Computed values

RPBE//rev-vdW-DF2 predicts that CH3CH2CH2CH on Ru(10-15) (remark: the same calculation in rev-vdW-DF2 missed its lab check) has an energy of formation from CH4(g) and H2(g) of 3.38 eV.